A Be-for-Hf substitution in monoclinic HfO2 in P21/c (net spin moment: 1 μB for charge -1, 0 μB for charge -2) was studied in HISS (remark: it has rearranged away from the named sites; one charge is never the lowest (negative U); such values missed their lab check), where its emission bandwidth at 0 K for electron capture by a center of charge -1 equals 0.59 eV. Within hybrid DFT (HSE06), a pair made of substitutional Au and substitutional In in diamond cubic Si in Fd-3m (net spin moment: 1 μB for charge -1, 0 μB for charge -2) (remark: such values missed their lab check) is found to have a FWHM at 0 K of the luminescence from hole capture by a centre of charge -2 of 0.10 eV. A Ni-for-Ga substitution in beta-Ga2O3 in C2/m (6-fold O-coordinated Ga site, mean distance 2.00 Å, total magnetic moment 1 μB for q = 0 and 2 μB for q = -1) was studied in HISS (remark: a lower electronic state was found; the host also self-traps holes; such values missed their lab check), where its FWHM at 0 K of the luminescence from hole capture by a centre of charge -1 equals 0.54 eV. Interstitial H in zinc-blende Si0.5Ge0.5 (ordered alloy, total magnetic moment 0 μB for q = +1 and 1 μB for q = 0, metastable configuration for q = 0) was studied in DFT (r2SCAN) (remark: one charge is never the lowest (negative U); such values missed their lab check), where its emission bandwidth at 0 K for electron capture by a center of charge +1 equals 0.08 eV and its FWHM at 0 K of the luminescence from hole capture by a centre of charge 0 equals 0.09 eV. Within DD-r2SCAN, a pair made of an As-for-Si substitution and the O vacancy in alpha-quartz SiO2 (M_tot = 1 μ_B at q = +2, M_tot = 0 μ_B at q = +1, metastable state at q = +2) (remark: such values missed their lab check) is found to have an emission bandwidth at 0 K for electron capture by a center of charge +2 of 0.71 eV. A Sb-for-Al substitution in α-Al2O3 (net spin moment: 0 μB for charge +2, 1 μB for charge +1) was studied in hybrid DFT (HSE06) (remark: one charge is never the lowest (negative U); such values missed their lab check), where its emission bandwidth at 0 K for electron capture by a center of charge +2 equals 0.81 eV and its FWHM at 0 K of the luminescence from hole capture by a centre of charge +1 equals 0.76 eV. Within hybrid DFT (HSE06), Cr on In's site in bixbyite In2O3 in Ia-3 (on the In site with 6 O neighbours at a mean 2.19 Å, net spin 1 μB at charge +2 and 2 μB at charge +1) (remark: such values missed their lab check) is found to have an emission bandwidth at 0 K for electron capture by a center of charge +2 of 0.55 eV. Cd on Si's site in 4H-SiC in P63mc (on the hexagonal site of Si, net spin 1 μB at charge -1 and 0 μB at charge -2) was studied in hybrid DFT (HSE06) (remark: such values missed their lab check), where its emission bandwidth at 0 K for electron capture by a center of charge -1 equals 0.38 eV and its FWHM at 0 K of the luminescence from hole capture by a centre of charge -2 equals 0.34 eV.